{"formula": "reaction Ru(tmm)(CO)3* → Ru(CO)3* + tmm* on Ru(0001) precovered with 5.0 O per nm²", "case": "1.59 nm² cell, tmm: trimethylenemethane", "xc": "RPBE//rev-vdW-DF2", "remark": "DFT didn't follow the whole path", "activation barrier from the adsorbed reactant [eV]": 0.78, "energy of the transition state relative to the gas-phase reactant [eV]": 0.72}
{"formula": "CH2CH(CH)O* dissociation to CH2CH(C)O* + H* at the (321) surface of molybdenum", "xc": "RPBE//rev-vdW-DF2", "activation barrier from the adsorbed reactant [eV]": 0.14}